formula  space group  method  remark  result
MnBeSeTe  P3m1  DFT-PBEsol  -  net spin moment 1.19 μ_B/atom
Co₃Fe  #123  SevenNet-l3i5 (machine-learned potential)  not the ground state  V/N 10.8 Å^3/atom